Calculated properties

crystal	case	method	remark	result
Sc solute at the Σ5(310)[001] STGB in fcc Cu	Γ = 1/0.81 atoms/nm²	RPBE	only its sign in r2SCAN was checked against measurements	Rice-Wang change in work of separation per solute atom, solute left in its as-cleaved position (negative if embrittling) 0.92 eV
Ti impurity at the (11-21) symmetric tilt boundary with [1-100] tilt axis in hexagonal close-packed Ru	Γ = 1/0.84 atoms/nm²	PBEsol	only its sign in r2SCAN was checked against measurements	Rice-Wang embrittlement energy per solute atom, signed negative for embrittlers and positive for cohesion enhancers, solute at its lowest-energy site on either fracture surface -0.59 eV
O at the Σ11 symmetric tilt grain boundary of bcc Mo with boundary plane (113) and tilt axis [1-10]	Γ = 1/0.99 atoms/nm²	r2SCAN	only its sign was checked against measurements	Rice-Wang embrittlement energy per solute atom, signed negative for embrittlers and positive for cohesion enhancers, solute at its lowest-energy site on either fracture surface -1.66 eV; solute-induced change in work of separation, with the solute at its most stable site on either fracture surface -0.27 J/m2